Simulation summary

At the r2SCAN level, F4 Sr1 Zn1 (P2$_1$/c) shows a calculated band gap of 5.41 eV. At the r2SCAN shifted to the HSE06 gap level, Al2 Os3 Si3 (P$\bar{1}$) shows a refractive index at long wavelengths of 3.98, an electronic permittivity of 15.8, a refractive index at 589 nm of 4.57, a birefringence at long wavelengths of 0.313, a birefringence at 589 nm of 0.403 and an onset of direct absorption at 1 per μm of 1.19 eV. According to r2SCAN, Cs3 La1 Nb2 O8 (P$\bar{3}$m1) has an electron mass (in the ab plane) of 0.86 m_e and an electron mass (along c) of 1.9 m_e. According to r2SCAN, Ca2 La1 (Cmcm) (remark: metallic, and in good metals electrons carry most of the heat) has a bulk over shear modulus of 1.71, a longitudinal sound speed of 3.45 km/s, a transverse sound speed of 1.98 km/s, a mean sound speed of 2.20 km/s, a Debye temperature of 189 K and a minimum lattice thermal conductivity of 0.35 W/(m K). At the r2SCAN level, P1 S1 Sc2 (R$\bar{3}$m) shows an absorption of a small sphere in water (400 to 700 nm) of 13 μm²/μm³ and an absorption of a small sphere in water (700 to 1350 nm) of 21 μm²/μm³. At the r2SCAN level, Ca2 P4 Ru1 (Pbca) shows an energy above hull of 67 meV/atom, a cohesive energy of 4.39 eV/atom and a density of 3.74 g/cm³. At the r2SCAN level, Nb5 Zn1 (Cmmm) shows an electrons per atom (filled shells, Nb 4d) of 4.3, a band centre from the Fermi level (filled shells, Nb 4d) of -1.76 eV, an electrons per atom (filled shells, Zn 3d) of 9.9 and a band centre from the Fermi level (filled shells, Zn 3d) of -7.07 eV. At the r2SCAN level, Ag3 Cu1 Y2 (P4mm) shows an interband ε2 (3 eV) of 8.4 and an interband ε2 (5 eV) of 5.8.